Pb3Mn5V2O16 (10-13) (P-3m1, trigonal) by r²SCAN+U (remark: may be polar) -> γ_surf 0.8 J/m^2
GdCdGa (P-62m, hexagonal) by r²SCAN (remark: the magnetic order is undecided) -> max. atomic moment 7.17 Bohr magnetons, spontaneous magnetization 0.00 T, Fermi-level spin polarization magnitude 0.00 %, lowest energy among non-FM spin configurations, referenced to FM -23 meV per magnetic atom
Nd3Mg2Sb3 (P63/mcm, hexagonal) by r²SCAN+rVV10 -> density ρ 6.29 g/cm^3, decomposition energy ΔEd (compound minus competing phases) 264 meV per atom, DOS(EF) 0.69 per eV per atom
NaSrCu (Cmcm) by r²SCAN -> V/N 32 Å3/atom
Cd4GeSe6 (Cc) by AMSET without the carriers' screening of phonons (r²SCAN's bands fitted to HSE06's, with spin-orbit coupling) -> μp at 600 K from AMSET 5 cm² V⁻¹ s⁻¹, AMSET power factor S²σ at optimal hole doping at 600 K 4.1 μW/(cm K²), S (AMSET, p = 10¹⁹ cm⁻³, T = 600 K) 422 μV K⁻¹, maximum p-type thermoelectric figure of merit at 600 K (assumed κL) 0.21, μh (AMSET, 600 K, second-best axis) 5 cm² V⁻¹ s⁻¹, Fröhlich scattering rate for holes in the pristine material at 600 K 285.1 per ps
InVO4 (Cmcm) by BSE on r²SCAN -> O K-edge linear dichroism 3.25 Mb, Bethe-Salpeter exciton binding energy Eb of the first O 1s absorption peak 2.7 eV
AgIn2SbTe2 (I-4m2), start: HSE06 by G₀W₀@HSE06 with spin-orbit coupling -> classification margin from one-shot GW 0.47 eV, signed inversion gap at the G0W0 level (negative when bands are inverted) 0.47 eV
CsCl-type RuGa (110) by r²SCAN -> work function 4.7 eV
Ti4CrBi2 (I4/mcm, tetragonal) by r²SCAN+rVV10 -> density ρ 7.90 g/cm^3, decomposition energy ΔEd (compound minus competing phases) -13 meV per atom, crystal binding energy relative to isolated atoms 4.31 eV per atom, DOS(EF) 0.25 per eV per atom
Rb2Sn2O3 (I213, cubic) by Boltzmann equation in r²SCAN+rVV10 -> relative coherence contribution to the lattice thermal conductivity at 300 K (BTE, r2SCAN) 15.25 %, max-to-min anisotropy ratio of the phonon thermal conductivity at 300 K from r²SCAN BTE calculations 1.00, lattice thermal conductivity along the least conductive direction at 300 K (BTE, r2SCAN) 1.35 W/(m K), mean fractional phonon linewidth at T = 300 K from r²SCAN Boltzmann transport calculations 4.60 %, Tr(κL)/3 at 300 K from DFT (r2SCAN) and the Boltzmann transport equation 1.35 W/(m K)
AuAsS (Pca21, orthorhombic) by r²SCAN+rVV10 -> DOS effective mass of electrons mde 0.70 mₑ, DOS effective mass md* for holes 1.33 mₑ, smallest splitting between the lowest and next conduction bands near the conduction band minimum 0.14 eV, electron effective mass in the lightest direction 0.25 mₑ, m*e along the heaviest axis 0.64 mₑ, energy of the lowest opposite-spin conduction state above the conduction band minimum 0.00 eV
Cs2HgAsBr6 (Fm-3m) by r²SCAN+rVV10 -> a-axis plasma energy ħω_p 2.74 eV, b-axis plasma energy ħω_p 2.74 eV, c-axis plasma frequency 2.74 eV, ωp (maximum over directions) 2.74 eV